HISS predicts that Pt-site Zn in NbPtSi (Pnma) (1 of 8 replaced) has a DOS near E_F (about ±0.4 eV) of 0.339 states/eV per atom.
HISS predicts that Ba substituting for Ca in CaWO4 (I41/a) (12.5% Ba) has a calculated largest E_g near the Fermi energy of 6.669 eV and a calculated energy of the lowest unoccupied state relative to the highest occupied state of 6.669 eV.
r2SCAN predicts that Zr-site Sc in ZrSnS₄ (P2₁) (1 of 4 replaced) has a substitutional energy of 0.8 eV.
HSEsol gives V₄N₂PAs (P6̄m2) a DOS near E_F (about ±0.2 eV) of 0.466 states/eV per atom.
BEEF-vdW gives CoNi₂Cu (R3̄m) a DOS near E_F (about ±0.2 eV) of 1.076 states/eV per atom, an average v_F of 3.110 10⁵ m/s, a spin polarization ratio near the Fermi energy of -69.12 % and a maximum spin magnetic moment on a single atom of 1.700 Bohr magnetons.
PBEsol gives the (100) surface of Fe5Ir (Cmmm) (6.1 Å film) a magnetization M of 2.3 μ_B/atom.
vdW-DF-cx gives the neutral F vacancy in K₂VFCl₄ (P4/mmm) (32-atom supercell) a DOS near E_F (about ±0.4 eV) of 0.373 states/eV per atom, a spin polarization ratio near the Fermi energy of 100 %, a net μ_spin per cell of 9 Bohr magnetons and a maximum spin magnetic moment on a single atom of 2.197 Bohr magnetons.
LDA predicts that SrMnSi (P4/nmm) has a DOS near E_F (about ±0.2 eV) of 0.772 states/eV per atom, a spin polarization ratio near the Fermi energy of -12.99 % and a maximum spin magnetic moment on a single atom of 1.872 Bohr magnetons.
LDA gives Se-site P (site 2 of 2) in Ge₃Se₂Te (P3m1) (1 of 8 replaced) a calculated energy of the lowest unoccupied state relative to the highest occupied state of 0.000 eV.
PBEsol+DMFT gives Ir₃Co(100) surface (Imm2) (5.4 Å thin film) a maximum PM-phase persistent d-shell moment of 1.257 Bohr magnetons, a largest instantaneous d-shell magnetic moment of 1.785 Bohr magnetons and a QP mass enhancement of 1.688.
AM05 predicts that the neutral Ni vacancy (site 4 of 4) in Hf₂Ni₉Al (P4/mmm) (48-atom host supercell, chemical potentials taken from the elemental phases) (remark: doubtful: it includes the strain energy of another functional's geometry) has a ΔE_f of 1.9 eV.
r²SCAN+rVV10+SOC gives YWN₃(001) surface (Cmcm) (6.0 Å thin film) an electron affinity χ of 4.1 eV.
r²SCAN+rVV10 predicts that Ga-site Co in spinel ZnGa₂O₄ (1 of 8 replaced) has a substitutional energy of 1.9 eV.
r2SCAN gives Cd₃Hg₂SeTe₄ (Imm2) a calculated minimum direct energy gap of 0.366 eV.
HSE06 predicts that Si6C (R3m) has a DOS near E_F (about ±0.4 eV) of 0.029 states/eV per atom.
r2SCAN gives In-site Ru in cubic InAs (F4̄3m) (1 of 16 replaced) a substitutional energy of 2.2 eV.
HSE06 gives Ge-site Ta in chalcopyrite ZnGeAs₂ (1 of 8 replaced) (remark: doubtful: it includes the strain energy of another functional's geometry) a substitutional energy of 1.2 eV.
r²SCAN+SOC gives Ag₂In(001) surface (Cmcm) (7.2 Å thin film) (remark: doubtful) a DOS near E_F (about ±0.2 eV) of 0.470 states/eV per atom.
PBEsol gives MnPt₅Ni₆(010) surface (Cmmm) (11.2 Å thin film) a work function Φ of 5.3 eV.
PBEsol gives Mn₃Si(100) surface (Pmmn) (6.1 Å thin film) (remark: doubtful) a DOS near E_F (about ±0.2 eV) of 1.004 states/eV per atom, a spin polarization ratio near the Fermi energy of -19.72 % and a maximum spin magnetic moment on a single atom of 2.398 Bohr magnetons.
PBEsol predicts that the (11-20) surface of Hf2C (R-3m) (4.9 Å film) has a work function Φ of 3.4 eV.
MS-B86bl gives LaRhAsF(101) surface (P4/nmm) (10.9 Å thin film) (remark: doubtful: it includes the strain energy of another functional's geometry) a surface energy per unit area of 0.8 J/m².
PBEsol predicts that a (100) film of BaYb2NiO5 (about 7 Å thick, with Co for the outermost Ni) (remark: doubtful; 4f levels left out) has an electron affinity χ of 2.3 eV.
HSE06 predicts that ordered Ta₀.₅Nb₂.₅W (I4/mmm) has a DOS near E_F (about ±0.2 eV) of 0.936 states/eV per atom.
MACE-MPA-0 (machine-learned potential) predicts that the neutral O vacancy (2-fold site) in La₂Zr₂O₅Te₂ (I4/mmm) (33-atom host supercell, chemical potentials taken from the elemental phases) has a ΔE_f of 6.9 eV.
r2SCAN predicts that neutral H at an interstitial site in Li₂MnTeO₆ (C2) (30-atom supercell) has a net μ_spin per cell of 10 Bohr magnetons and a maximum spin magnetic moment on a single atom of 3.386 Bohr magnetons.
MACE-MPA-0 (machine-learned potential) gives Zr4FeRu3Co16 (P-43m) an enthalpy of formation of -0.1 eV per atom.
rev-vdW-DF2 gives neutral H at an interstitial site in ordered Hf₁.₅Zr₀.₅N (C2/m) (36-atom host supercell, chemical potentials taken from the elemental phases) (remark: doubtful: it includes the strain energy of another functional's geometry) a ΔE_f of -1.1 eV.
LDA gives Ni-site Cu in NiAl₇ (Fm3̄m) (1 of 4 replaced) a DOS near E_F (about ±0.4 eV) of 0.412 states/eV per atom.
PBEsol+SOC gives In (Im-3m) a DOS near E_F (about ±0.4 eV) of 0.500 states/eV per atom.
PBEsol+DMFT predicts that the (001) surface of wolframite-type FeVO4 (P2/c) (4.8 Å film) (remark: not the ground state) has a maximum PM-phase persistent d-shell moment of 4.563 Bohr magnetons and a largest instantaneous d-shell magnetic moment of 4.606 Bohr magnetons.
r2SCAN gives a 2D slab of NbTi₂SnS₈ (C2) (layer number N = 1) a work function Φ of 5.7 eV.